Calculated properties

Crystal & Case & Theory & Remark & Result \\
\hline
SiH3N(CH3)2 adsorbed on Ni-terminated δ-Ni2Si(100) (axes b < a < c) precovered with 13.4 Si per nm² & 1.05 nm² cell & optB88-vdW//rev-vdW-DF2 & the same calculation in rev-vdW-DF2 missed its lab check on clean surfaces; the surface itself rearranges; an adsorbed state may be short-lived; it may split as it lands; the clean surface was searched harder than the layer; it binds differently on the clean surface & adsorption energy penalty vs. the clean surface (positive = weaker binding) 1.20 eV \\
LaCl3(10-10) & top La atom (originally bonded to 8 Cl) carrying 2 CH3COO (the surface has 2 Cl fewer), 1.96 nm² surface cell & r²SCAN+rVV10 & - & Bader charge of the La atom 2.20 e; total net charge on the ligands (Bader) -1.44 e; displacement of the La atom toward the vacuum -0.06 Å; d_min(La–surface) 2.90 Å; number of surface bonds retained by the La atom 6 \\